Simulation summary

At the DFT-r2SCAN level, an O atom (bonded to 3 Ga; 2.65 Å from the defect) at an O vacancy (charge 0; the missing O was bonded to 3 Ga; nearest metals Ga at 1.5 Å, Ga at 1.6 Å, Ga at 2.3 Å, In at 3.5 Å and Ga at 3.7 Å) in amorphous In-Ga mixed oxide with a molar In-to-Ga ratio of 1:5 (remark: such values missed their lab check; a learned potential made the glass) shows a ¹⁷O quadrupole coupling constant (C_Q) of 4.34 MHz and an electric field gradient asymmetry parameter of 0.82.

At the LAK on r²SCAN geometries level, an O atom (bonded to 2 In, 1 Ga and 1 Zn; 3.22 Å from the defect) at an O vacancy (charge +2; the missing O was bonded to 1 In, 2 Ga and 1 Zn; nearest metals In at 2.4 Å, Ga at 2.5 Å, Zn at 2.7 Å, Ga at 2.8 Å and Zn at 3.2 Å) in a-InGaZnO (In:Ga:Zn = 1:4:1) (remark: such values missed their lab check; a learned potential made the glass; includes a lasting rearrangement of the glass) shows a ¹⁷O quadrupole coupling constant (C_Q) of 1.67 MHz.

According to DFT-r2SCAN, an O atom (bonded to 1 Ga and 2 Zn at 1.81 to 1.93 Å) in amorphous Ga-Zn mixed oxide with a molar Ga-to-Zn ratio of 1:1 (defect-free, quenched sample 4) (remark: such values missed their lab check; a learned potential made the glass) has a ¹⁷O quadrupole coupling constant (C_Q) of 5.00 MHz and an electric field gradient asymmetry parameter of 0.53.

According to HSE06 on r²SCAN geometries, an O atom (bonded to 4 In; 3.35 Å from the defect) at an O vacancy (charge 0; the missing O was bonded to 3 In; nearest metals In at 1.8 Å, In at 1.9 Å, In at 2.4 Å, Zn at 3.0 Å and In at 3.8 Å) in amorphous In-Zn oxide (In:Zn = 5:1) (remark: such values missed their lab check; a learned potential made the glass; the sign means little, as η is near 1) has a ¹⁷O quadrupole coupling constant (C_Q) of -2.85 MHz.

At the HSE06 on r²SCAN geometries level, an O atom (bonded to 3 In and 1 Zn at 1.93 to 2.20 Å) in amorphous In-Zn oxide (In:Zn = 2:1) (defect-free, quenched sample 3) (remark: such values missed their lab check; a learned potential made the glass) shows a ¹⁷O quadrupole coupling constant (C_Q) of -2.94 MHz.

At the HSE06 on r²SCAN geometries level, an O atom (bonded to 3 Ga at 1.86 to 2.00 Å) in amorphous In-Ga mixed oxide with a molar In-to-Ga ratio of 1:2 (defect-free, quenched sample 6) (remark: such values missed their lab check; a learned potential made the glass) shows a ¹⁷O quadrupole coupling constant (C_Q) of 5.69 MHz.

At the LAK on r²SCAN geometries level, an O atom (bonded to 2 In and 1 Zn; 2.81 Å from the defect) at an O vacancy with one H 3.5 Å away (charge -1; as H on metal; the missing O was bonded to 1 Ga and 3 Zn; the metals nearest to the vacant site are Zn at 1.5 Å, Ga at 1.7 Å, Zn at 2.0 Å, In at 3.3 Å and Ga at 3.5 Å) in a-InGaZnO (In:Ga:Zn = 3:2:1) (remark: such values missed their lab check; a learned potential made the glass; metals trap two of the electrons, and in HSE06 such forms are almost never as stable as charge +1) shows a ¹⁷O quadrupole coupling constant (C_Q) of 5.17 MHz.

According to DFT-r2SCAN, an O atom (bonded to 3 Ga; 2.67 Å from the defect) at an O vacancy holding two H (charge 0; as two H on metals; the missing O was bonded to 2 In and 2 Ga; nearest metals Ga at 2.0 Å, Ga at 2.0 Å, In at 2.6 Å, In at 2.6 Å and Ga at 3.5 Å) in amorphous In-Ga mixed oxide with a molar In-to-Ga ratio of 2:1 (remark: such values missed their lab check; a learned potential made the glass) has a ¹⁷O quadrupole coupling constant (C_Q) of 5.29 MHz and an electric field gradient asymmetry parameter of 0.12.